Calculated properties

At the r2SCAN+rVV10 level, Ti_5 cluster on α-cristobalite SiO2(101) with 4.9 single silanols per nm² (lowest-energy structure lying parallel to the surface) (remark: may include a change of the surface itself; the flat form isn't level) shows a minimum Ti-Ti interatomic distance in the cluster of 2.43 Å, a shortest distance to a surface O atom of 2.01 Å, a total Bader charge of the cluster of 2.62 e, a Hirshfeld net spin population N↑ − N↓ of the cluster of 3.6 μB and an E_adh, frozen free-cluster reference (positive = bound) of 4.83 eV. At the RPBE//r2SCAN+rVV10 level, the reaction H2O(g) → O(surface) + H2(g) on initially bare Ge(100), with buckled dimers (p(2×2)), after adsorbing 0.8 O per nm² (1.28 nm² cell) (remark: r2SCAN+rVV10 missed its lab check on metals; a rebuilt layer, which a real surface needn't reach) shows a coverage-averaged reaction energy, 0 → this coverage of 0.30 eV. At the r2SCAN with half a core hole level, an O atom (neighbours Ga at 1.77 Å (which has 4 O), Zn at 1.91 Å (4 O), Zn at 1.94 Å (5 O)) in low-density amorphous structure of InGaZnO4 at 5.53 grams per cubic centimetre (defect-free, melt-quenched sample 2, broadened by 1 eV, energy scale aligned to the experimental peak of ZnO) (remark: such values missed their lab check; a learned potential made the glass) shows an oxygen K-edge XAS onset (0.25 Mb cross-section threshold) of 532.55 eV, an intensity-weighted mean energy of the O K-edge absorption (528–548 eV) of 538.96 eV and an O K-edge absorption peak energy (single peak) of 537.4 eV. According to ωB97M-V//ωB97X-D3(BJ), the gas-phase dissociative ionization e⁻ + HfCp(OMe)2 → Hf(OMe)2⁺ + Cp + 2 e⁻ (remark: not checked against measurements) has an Eth (thermochemical, 0 K) of 10.41 eV.